Simulation summary

Within BEEF-vdW, Gd2TaNbO8 (P2, #3) is found to have a largest spin moment on one atom of 6.760 μB.
A (001)-oriented film of Ca2CdO3 (approximately 10 Å thick, {110} in cubic notation) was studied in HSE06, where its ionization potential equals 4.16 eV.
Within LDA, a neutral Sr-on-Ca antisite in SrCa2Ir (Cmcm) (24-atom cell, from the pure elements) (remark: doubtful: it includes the strain energy of another functional's geometry) is found to have a formation energy of 0.11 eV.
A neutral nickel antisite on the palladium site (NiPd) in MnPdNi4 (F-43m, #216) (24-site supercell) was studied in r2SCAN, where its density of states within about 0.4 eV of the Fermi level equals 1.078 states/eV per atom, its spin polarisation near the Fermi level equals -66.09 %, its net spin moment of the cell equals 27.57 μB and its largest spin moment on one atom equals 4.062 μB.
Within PBEsol, AgCuZnGeTe4 (I-4) is found to have a formation energy of -0.12 eV per atom.
the (1 0 0) Ga5Al7 surface (C2/m, #12) (13.1 Å thick film) was studied in OFR2, where its calculated band gap equals 0.00 eV.
Within MACE-MPA-0 (machine-learned potential), the (0 0 1) V3Ni2 surface (I4/mmm, #139) (9.5 Å thick film) is found to have a surface energy of 2.96 J/m².
Within HSE06, the (1 1 1) Ti2Rh6B surface (Fm-3m, #225) (13.5 Å thick film) is found to have a density of states within about 0.2 eV of the Fermi level of 0.589 states/eV per atom.
Within HSE03, hafnium substituting for titanium (HfTi) in Ti2Pt3Ni3 (Pmmm, #47) (substituted fraction x = 1/8) is found to have a density of states within about 0.4 eV of the Fermi level of 0.334 states/eV per atom.
Within PET-OMat-S (machine-learned potential), arsenic substituting for palladium (AsPd) in L12 TiPd3 (Pm-3m, #221) (substituted fraction x = 1/24) is found to have a substitution energy of 1.27 eV.
Rhenium substituting for indium (ReIn) in InBi (P4/nmm, #129) (Re doping level: 25%) was studied in HSE06, where its density of states within about 0.4 eV of the Fermi level equals 0.498 states/eV per atom.
the (0 0 1) Zr2ZnC surface (Cmcm, #63) (9.1 Å thick film) was studied in AM05 (remark: doubtful: it includes the strain energy of another functional's geometry), where its surface energy equals 1.90 J/m².
An isolated sheet of ZnBi2F12 was studied in HLE16, where its ionization potential equals 12.99 eV.
Within PBEsol, the (110) surface of Cu2HgGeS2Te2 (Fmm2) (14.5 Å film) (remark: doubtful: the cells may differ in a second way, such as a distortion that only some of them made, so their differences needn't come from the stated change) is found to have an ionization potential of 5.10 eV.
Ra2NaAg3Si2S8 (P2) was studied in PBEsol, where its formation energy equals -1.00 eV per atom.
Within PBEsol, a neutral nitrogen vacancy (VN) (site 5 of 6) in Sc4InGaN6 (Pmm2, #25) (24-atom cell, chemical potentials of the pure elements) is found to have a formation energy of 2.94 eV.
the (1 1 0) TiNbCN surface (I4_1md, #109) (9.2 Å thick film) was studied in SevenNet-0 (machine-learned potential), where its surface energy equals 2.43 J/m².
the (1 0 1) Zr2N surface (I4_1/amd, #141) (8.1 Å thick film) was studied in HSE06, where its calculated band gap equals 0.00 eV.
Within HSE06, In substituting for Al (site 1 of 2) in Ga3Al4P7 (Imm2) (1 in 8) is found to have a calculated widest gap near the Fermi level of 2.287 eV and a calculated gap between filled and empty levels of 2.287 eV.
The (100) surface of CsCdAs (P4/nmm) (13.8 Å film) was studied in r2SCAN, where its ionization potential equals 2.90 eV.
Within HSE06, calcium substituting for magnesium (CaMg) in chalcopyrite MgSiP2 (I-42d, #122) (substituted fraction x = 1/10) (remark: doubtful: it includes the strain energy of another functional's geometry) is found to have a substitution energy of -0.22 eV.
A neutral vanadium antisite on the tellurium site (next to 1 Ag and 2 V) in SrAgVTe3 (P2_1/m, #11) (24-site supercell) was studied in r2SCAN, where its density of states within about 0.4 eV of the Fermi level equals 0.338 states/eV per atom, its spin polarisation near the Fermi level equals 89.50 %, its net spin moment of the cell equals 13 μB and its largest spin moment on one atom equals 2.733 μB.
Within r²SCAN+SOC, the (1 1 0) Y2ZnIn surface (P4/mmm, #123) (5.1 Å thick film) is found to have a calculated band gap of 0.00 eV.
Within r2SCAN, the (0 0 1) scheelite-type NaReO4 surface (5.8 Å thick film) is found to have a mean distance to the nearest neighbour of 1.855 Å, a distance between the film's outermost nuclei of 4.900 Å and a shortest distance between two atoms of 1.728 Å.
An isolated sheet of In2Te5 (C2/m, #12) (3L) was studied in rVV10, where its ionization potential equals 5.06 eV.
Within vdW-DF-cx, the (1 1 0) PdNiCu surface (I4mm, #107) (9.4 Å thick film) is found to have a density of states within about 0.2 eV of the Fermi level of 1.540 states/eV per atom, a spin polarisation near the Fermi level of -70.93 % and a largest spin moment on one atom of 0.701 μB.
Ge3S2I2 (C2/m, #12) was studied in rVV10, where its lowest optical phonon at the zone centre (negative if imaginary) equals -83.22 cm⁻¹.
Within PBEsol, Fe4CoAl (P4/mmm, #123) is found to have a density of states within about 0.2 eV of the Fermi level of 1.069 states/eV per atom, a spin polarisation near the Fermi level of 38.87 %, a shear modulus (Hill average) of 110.8 GPa, a Young's modulus (Hill average) of 279.9 GPa, an elastic constant C11 of 289.4 GPa and an elastic constant C12 of 132.9 GPa.
TiV3 (P4/nmm, #129) was studied in PBEsol, where its elastic constant C33 equals 219.3 GPa, its elastic constant C44 equals 8.04 GPa and its Poisson's ratio (Hill average) equals 0.430.
YNiAl4Ge2 (R-3m, #166) was studied in HSE06 (remark: doubtful: it includes the strain energy of another functional's geometry), where its formation energy equals -0.57 eV per atom.
Within HSE12s, Li3LaAs2 (P-3m1, #164) is found to have a calculated band gap of 0.77 eV.
NiCuAl3 (R3m, #160) was studied in HSE06, where its density of states within about 0.2 eV of the Fermi level equals 0.292 states/eV per atom.